Calculated properties

[BLYP] BaPtZn in P-6m2, No. 187: average DOS within approximately ±0.2 eV of the Fermi level = 0.363 states/eV per atom, ⟨vF⟩ = 5.740 10⁵ m/s, modulus of rigidity (Hill average) = 21.91 GPa, VRH-averaged elastic modulus E = 57.81 GPa, second-order elastic constant C11 = 89.70 GPa, second-order elastic constant C12 = 50.45 GPa
[SG4] NbAlN2 in I4_1/amd, No. 141: average DOS within approximately ±0.2 eV of the Fermi level = 0.212 states/eV per atom
[OFR2] WCu5Al4 in P4/mmm, No. 123: average DOS within approximately ±0.2 eV of the Fermi level = 0.241 states/eV per atom
[DFT-r2SCAN] Ti2Pt2NiCuAl2 in P-4m2, No. 115, pressure: 2.5 GPa: average DOS within approximately ±0.2 eV of the Fermi level = 0.591 states/eV per atom
[DFT-HSE06] Pt4AuCuSn2 in Amm2, No. 38, lattice parameters set to Ni4AuCuSn2 values: average DOS within approximately ±0.2 eV of the Fermi level = 0.269 states/eV per atom
[DFT (LDA)] Sn2SSeTe2 in P3m1, No. 156, +1% isotropic strain within the (0001) plane: average DOS within approximately ±0.2 eV of the Fermi level = 0.316 states/eV per atom
[DFT-HSE06] AlB2-type MgB2 in P6/mmm, +3% shear strain between [1-100] and [11-20]: average DOS within approximately ±0.2 eV of the Fermi level = 0.182 states/eV per atom, ⟨vF⟩ = 9.631 10⁵ m/s, strain energy per atom = 3.868 meV/atom, tangential stress = 5.577 GPa
[DFT-r2SCAN] CuPd2In3 in P4/mmm, No. 123: average DOS within approximately ±0.2 eV of the Fermi level = 0.310 states/eV per atom, Drude plasma energy ħω_p averaged over directions = 6.709 eV, in-plane Drude plasma frequency = 7.202 eV, Drude plasma energy ħω_p along the c axis = 5.593 eV, direction-averaged resistivity scaling figure of merit (ρ0λ) = 11.60 10⁻¹⁶ Ω m², basal-plane ρλ = 10.36 10⁻¹⁶ Ω m²
[DFT (LDA)] La2AuAg3 in Pmm2, at 4 GPa: average DOS within approximately ±0.2 eV of the Fermi level = 0.856 states/eV per atom
[HSEsol] CoInSn4 in P4/mmm, on the lattice of CoAuSn4 (remark: doubtful): average DOS within approximately ±0.2 eV of the Fermi level = 0.367 states/eV per atom
[BLYP] Y2PtAg in Amm2, No. 38: average DOS within approximately ±0.2 eV of the Fermi level = 0.686 states/eV per atom, ⟨vF⟩ = 4.344 10⁵ m/s
[HISS] Co3Ni in Pm-3m, No. 221 (remark: doubtful: the cell isn't fully relaxed): average DOS within approximately ±0.2 eV of the Fermi level = 0.332 states/eV per atom, spin polarization near EF = -45.31 %, maximum local spin moment = 2.053 Bohr magnetons
[DFT-r2SCAN] FeB-type TiSi in Pnma, -1% biaxial strain in the (001) plane: average DOS within approximately ±0.2 eV of the Fermi level = 0.276 states/eV per atom, strain energy per atom = 3.176 meV/atom, mean in-plane normal stress in the tension-positive convention = -3.481 GPa
[HISS] Ti5Si in R32: average DOS within approximately ±0.2 eV of the Fermi level = 0.423 states/eV per atom
[DFT-HSE06] ZrTiPd in P4/nmm, No. 129, -1.6% isotropic strain within the (001) plane: average DOS within approximately ±0.2 eV of the Fermi level = 0.730 states/eV per atom, strain energy per atom = 4.072 meV/atom, mean in-plane normal stress in the tension-positive convention = -0.750 GPa
[HSE12s] AgAl5 in C2/m, on the lattice of NiAl5: average DOS within approximately ±0.2 eV of the Fermi level = 0.312 states/eV per atom
[WC] Nb2VRh in P4/mmm, No. 123, +4.5% isotropic strain within the (001) plane: average DOS within approximately ±0.2 eV of the Fermi level = 0.983 states/eV per atom, ⟨vF⟩ = 3.010 10⁵ m/s, strain energy per atom = 54.76 meV/atom, mean in-plane normal stress in the tension-positive convention = 12.01 GPa
[DFT-HSE06] Hf2CuSn in P4/mmm: average DOS within approximately ±0.2 eV of the Fermi level = 0.628 states/eV per atom, ⟨vF⟩ = 4.268 10⁵ m/s, modulus of rigidity (Hill average) = 46.88 GPa, VRH-averaged elastic modulus E = 124.0 GPa, second-order elastic constant C11 = 159.9 GPa, second-order elastic constant C12 = 86.06 GPa
[revTPSS] PdNi2Al in P4/mmm, at 5 GPa: average DOS within approximately ±0.2 eV of the Fermi level = 0.722 states/eV per atom, ⟨vF⟩ = 2.947 10⁵ m/s, spin polarization near EF = -53.91 %, maximum local spin moment = 0.348 Bohr magnetons
[DFT-HSE06] IrNi5 in Cmmm, No. 65, -0.75% isotropic strain within the (010) plane (remark: doubtful: the cell isn't fully relaxed): average DOS within approximately ±0.2 eV of the Fermi level = 0.241 states/eV per atom, spin polarization near EF = -1.77 %, maximum local spin moment = 1.050 Bohr magnetons, strain energy per atom = 0.894 meV/atom, mean in-plane normal stress in the tension-positive convention = -0.866 GPa
[HISS] Fe6ZnSi in P4/mmm: average DOS within approximately ±0.2 eV of the Fermi level = 0.272 states/eV per atom, spin polarization near EF = -10.08 %, maximum local spin moment = 3.186 Bohr magnetons
[v2-sregTM] Sc2HfAlN in P4/mmm, No. 123, lattice parameters set to Sc2TiAlN values: average DOS within approximately ±0.2 eV of the Fermi level = 0.510 states/eV per atom
[WC] Ti2Rh2Co3Ni in Fmmm, No. 69, ε_[001] = -1.2%, uniaxial: average DOS within approximately ±0.2 eV of the Fermi level = 1.130 states/eV per atom
[DFT-HSE06] Zr6MnIn2 in P-62m: average DOS within approximately ±0.2 eV of the Fermi level = 0.753 states/eV per atom